Calculated properties

a-Al2O3 with a surface OH coverage of 7.2 per nm², reaction [C6H6N]* + Mo(MeCp)(CO)2(NO) → [C6H6N]Mo(MeCp)(CO)(NO)* + CO (Mo(MeCp)(CO)2(NO) = dicarbonyl(methylcyclopentadienyl)(nitrosyl)molybdenum) at a full inhibitor layer of aniline (bound by aniline + OH* → C6H6N* + H2O; 4.5 per nm²), less one molecule per cell,, 1.11 nm² cell by r2SCAN+rVV10 (remark: not checked against measurements; an unconfirmed saddle; one patch of a glass that a learned potential made; the slab has a lower form) => apparent barrier (transition state vs. separated reactants) 1.50 eV, surface reaction barrier starting from the adsorbed state 2.14 eV
N on O's site in amorphous In-Ga-Zn oxide (In:Ga:Zn = 3:1:1), Fermi level at the conduction band minimum, against ½N2 and ½O2 by HSE06 (remark: a learned potential made the glass; not checked against measurements, and a related check on crystals missed; a single hole may be bound too weakly) => σ(E_f) over sites, q = 0 0.28 eV
amorphous mixed oxide of indium, gallium and zinc in the atomic proportions 2:1:1, 14 O atoms (those within 4 Å of the defect) at an O vacancy holding one H (charge -1; as H on metal; the missing O was bonded to 1 In, 1 Ga and 2 Zn; nearest metals In at 1.8 Å, Zn at 2.0 Å, Zn at 2.3 Å, Ga at 2.7 Å and Ga at 3.5 Å) by r2SCAN (remark: not checked against measurements; a learned potential made the glass; it may ionize in a larger cell; metals trap two of the electrons, and in HSE06 such forms are almost never as stable as charge +1; without the cell's charged background, about 0.2 eV higher per unit of positive charge) => average O 1s XPS binding-energy shift (initial-state approximation, referenced to the same atoms without the defect) -0.07 eV
the aqueous cleavage of the Si-Si bond of Si(OH)3-SiH3 (a cluster model of silicon) by OH⁻, 6 further explicit waters, etchant at 1 mol/L, associative path by LC-ωPBE-D3(BJ)/SMD//B3LYP-D4 (remark: this method missed its lab check) => product-complex free energy at 25 °C, referenced to the free reactants -113.9 kJ mol⁻¹
gas-phase reaction GaH3(PMe3) → GaH3 + PMe3 by PBE0-D3(BJ) (remark: this method missed its lab check) => bond dissociation enthalpy at 298 K 107.3 kJ mol⁻¹, entropy of reaction, ΔS_rxn (T = 298 K, P = 1 bar) 134 J/(mol K)
gas-phase insertion Pt(CH3)3Cp + SiH2 → Pt(SiH2CH3)(CH3)2Cp by PW6B95-D3(BJ)//ωB97X-D3(BJ) (remark: the same calculation in ωB97M-V missed its lab check on transition metals' reaction enthalpies) => enthalpy of reaction at 298 K -354.6 kJ mol⁻¹
Hf(HBr)(NH)* → Hf(NH)* + HBr* on Hf/N-terminated HfN(100) by r2SCAN+rVV10//rev-vdW-DF2 (remark: the same calculation in rev-vdW-DF2 missed its lab check; the program warned about an electronic state; a pose with a barely broken bond is lower; a lower path, on which other bonds change too, may exist; a reactant or product has no intact minimum) => reaction barrier measured from the adsorbed reactant 0.60 eV
amorphous In-Ga-Zn oxide (In:Ga:Zn = 5:1:3), Ga atom (with a share of the trapped electrons; neighbours O at 1.85, 1.89 and 1.90 Å; nearest metal In at 2.67 Å; 5.32 Å from the defect) at interstitial H (charge -1; as a hydroxyl; nearest metals Ga at 2.4 Å, In at 2.4 Å, In at 2.7 Å, Ga at 2.9 Å and In at 2.9 Å) by r2SCAN (remark: a learned potential made the glass; the structure isn't a minimum in HSE06; metals trap two of the electrons, and in HSE06 such forms are almost never as stable as charge +1; includes a lasting rearrangement of the glass) => s-electron gain inside the atomic sphere vs. the same atom with no defect 0.08